Calculated properties

Task: estimate the r²SCAN result for La2AlO4 in I4/mmm.
Answer: volume 13 Å³ per atom